Calculated properties

Q: What does WC give for ordered Mg0.5Hg0.5Te (space group P3m1) (remark: without LO-TO splitting)?
A: The top zone-centre optical mode is 252 1/cm.